Calculated properties

Co3Ni2Si5 in P4/mmm; PBEsol; near-Fermi-level density of states (DOS, window half-width ≈ 0.2 eV) 0.663 states/eV per atom; G_VRH 41.40 GPa; Young's modulus E in the Hill approximation 116.8 GPa; C11 242.6 GPa; C12 215.3 GPa; C13 197.0 GPa